DFT results

Compound; Symmetry; System; Theory; Volume per atom [Å^3/atom]
Cs2BiOF5; I4mm; -; r2SCAN+D3(BJ)-ATM; 22
HfWO4; I41md; -; SOGGA; 12
BaScO3; Pm-3m; -; mBEEF; 15
NH4At; Imm2; +2% biaxial strain in the (001) plane; r2SCAN+D3(BJ); 17
ordered GaTe0.25Se0.5S0.25; Pm; -; rVV10; 27
IrPtAl2; Pmmm; -; PBEsol; 14
MgCN2; P63/mmc; at 3 GPa; PET-OMAD-S (machine-learned potential); 11
Hf3TiCN2; I4mm; -; r2SCAN+rVV10; 13
rock-salt LaO; -; -; LAK; 18
CdAs2; I4122; -0.8% uniaxial strain along [110]; PET-OMat-S (machine-learned potential); 27
YGaO2S; P4mm; -; BEEF-vdW; 16
Cr2ZnB; P63/mmc; -; PBEsol; 11
W3Mo5; P4/mmm; -; HSE06; 16
KAgN2S6; R3m; -; PBEsol; 21
LaNiRuSi2; I-4m2; -; TM; 17
Ti3Sn; Pm-3m; -1.6% biaxial strain in the (001) plane; PET-OMat-S (machine-learned potential); 18
V3S2; I4/mmm; -; optB88-vdW; 15
In2Ga2PAs3; R3m; -; LDA; 24
InGaAlP3; Cmc21; -; LDA; 21
MoFe2Ni; P4/mmm; at 2.5 GPa; MACE-MPA-0 (machine-learned potential); 12
ordered Al1.5Ga0.5SbBi; Fmm2; -3% uniaxial strain along [010]; PBEsol+D3(BJ); 29
ScZrGa; P4/nmm; -; mBEEF; 21
Be2Zn2Se3Te; R3m; -; PBEsol; 21
OsNO2F6; Cmmm; at 6 GPa; HSE06+D3(BJ); 11